Formula; Space group; Case; Theory; Remark; Result
dissociation step SiH3CH3(a) → CH3(a) + SiH3(a) on the Si-terminated NiSi2(111) slab with extra Si preadsorbed at an areal density of 15.6 nm⁻²; -; supercell area of 1.15 nm²; rev-vdW-DF2; "this method missed its lab check on clean surfaces' barriers; it binds differently on the clean surface"; coverage-induced shift of the transition-state energy from its clean-surface value, both relative to the gas phase 0.20 eV
wurtzite zinc oxide; P6_3mc, hexagonal; N at the O position, defect conc. 1E20/cm3, q = +1, 2 unpaired e⁻, directional avg., excl. free-carrier scattering; r2SCAN + T-matrix and Boltzmann transport; "this method missed its lab check on dopants that give free carriers; the defect's scattering is probably a little low; leaves out scattering by the defect's spin or reorientation; sensitive to a small gap between the defect's levels"; "200 K lattice thermal conductivity 50.2 W/m-K; 400 K lattice thermal conductivity 25.7 W/m-K; 600 K lattice thermal conductivity 16.7 W/m-K"
amorphous In-Zn-O with In:Zn = 5:1; -; "O atom (bonded to 2 In and 1 Zn; to 2 In and 2 Zn without the defect; 2.74 Å from the defect) at an O vacancy holding one H (charge +1; as H on metal; the missing O was bonded to 4 In; nearest metals In at 2.0 Å, In at 2.3 Å, In at 2.5 Å, In at 2.9 Å and Zn at 3.4 Å)"; r²SCAN; "such values missed their lab check; a learned potential made the glass"; "¹⁷O quadrupole coupling constant (C_Q) 4.43 MHz; EFG tensor asymmetry 0.26"
a Ga dangling bond (backed by three N) near the interface of SiO2 on the polar faces of Al0.25Ga0.75N; -; 0.6 Å into the Al0.25Ga0.75N from interface 1, the metal face, (0001), of Al0.25Ga0.75N against SiO2, total charge 0, reaction: among the atoms of Ga-H + HCl, a step that breaks Ga-O, Ga-H and Cl-H and forms Al-Cl and H-H; r²SCAN; "one path at one site in one model; an end point may not be fully relaxed; may include a change elsewhere in the stack; the path dips below its end; not checked against measurements"; EFS − EIS -1.23 eV
clean β-Si3N4(0001) surface; -; "O atom (in C12H9Co2O6; bonded to C; one of 3 alike) of reacted dicobalt hexacarbonyl tert-butylacetylene (split into C12H9Co2O6 (on N and Si) and H (on N)), θ = 0.67 nm⁻²"; r2SCAN ΔSCF on r2SCAN+rVV10 geometries; "not checked against measurements; the surface is metastable, as it has a lower form; other products may be lower; less sure, as electrons probably drifted into a level that the hole pulls down"; "core-level O 1s binding-energy shift (relative to O bonded to C in gaseous CCTBA) -1.10 eV; final-state (screening) part of the O 1s shift (relative to O bonded to C in gaseous CCTBA) -1.12 eV"
cadmium sulfide; F-43m, cubic; -; r²SCAN; -; "Bader charge of S on the site beside 4 Cd -0.92 e; Bader charge of Cd on the site beside 4 S 0.92 e"
bismuth interstitial in amorphous TiN; -; initially placed in the largest voids and relaxed, averaged over sites; r²SCAN; a learned potential made the glass; "Bi Bader charge at the local minimum -0.89 e; Bi Bader volume at the local minimum 29.2 Å3; atomic magnetic moment of Bi at a local energy minimum 0 μ_B; shortest Bi–X distance (X = any atom), relaxed geometry 2.59 Å"
amorphous Ga-Zn oxide (Ga:Zn = 2:1); -; "O atom (bonded to 3 Ga; 3.72 Å from the defect) at interstitial H (charge +1; as a hydroxyl; nearest metals Ga at 2.4 Å, Zn at 2.5 Å, Ga at 2.6 Å, Ga at 3.0 Å and Ga at 3.1 Å)"; HSE06 on r2SCAN geometries; "such values missed their lab check; a learned potential made the glass"; ¹⁷O quadrupole coupling constant (C_Q) 6.34 MHz
clean anatase TiO2(101) surface; -; "O atom (bonded to H and O, and to Ti of the surface; donating an H bond to O) of intact adsorbed H2O2, θ = 0.86 nm⁻²"; r2SCAN+rVV10; -; "O–H bond length 0.98 Å; O–O bond length 1.44 Å; d(O–Ti_surf) 2.25 Å; r(H···O) as hydrogen-bond donor 2.17 Å; height h above the top non-H atom of the adsorbate-free slab 1.2 Å"
amorphous In-Ga-O with In:Ga = 3:1; -; "In atom (bonded to 6 O; 3.81 Å from the defect) at an O vacancy holding one H (charge -1; as H on metal; the missing O was bonded to 3 In and 1 Ga; nearest metals Ga at 1.7 Å, In at 1.9 Å, In at 2.4 Å, In at 2.5 Å and In at 3.6 Å)"; HSE06 on r2SCAN geometries; "such values missed their lab check, which had only other elements; a learned potential made the glass; it may ionize in a larger cell; metals trap two of the electrons, and in HSE06 such forms are almost never as stable as charge +1"; nuclear quadrupole interaction constant C_Q(¹¹⁵In) -323 MHz
amorphous In-Ga-Zn oxide (In:Ga:Zn = 2:1:2); -; "O atom (bonded to 1 Ga and 3 Zn; 2.99 Å from the defect) at an O vacancy with one H 3.2 Å away (charge -1; as H on metal; the missing O was bonded to 1 In, 1 Ga and 2 Zn; the metals nearest to the vacant site are Ga at 1.5 Å, In at 1.9 Å, Zn at 2.2 Å, In at 3.0 Å and In at 3.6 Å)"; r²SCAN; "not checked against measurements; a learned potential made the glass; metals trap two of the electrons, and in HSE06 such forms are almost never as stable as charge +1; without the cell's charged background, about 0.2 eV higher per unit of positive charge; with the core hole its sign may differ"; "O 1s BE shift (initial state only) vs. mean O BE of the defect-free film -0.63 eV; change in the atom's initial-state O 1s binding energy on introducing the defect -0.19 eV"
the reaction SiCl2CH2CHCH2* → SiClCH2CHCH2* + Cl* on Co/Si-terminated CoSi2(110); -; -; harmonic transition-state theory on r2SCAN+rVV10//rev-vdW-DF2; the same calculation in rev-vdW-DF2 missed its lab check on barriers; "log₁₀ of the forward rate constant kf (s⁻¹) at 200 °C 11.4; log₁₀ of the forward rate constant kf (s⁻¹) at 300 °C 11.6; log₁₀ of the forward rate constant kf (s⁻¹) at 400 °C 11.8"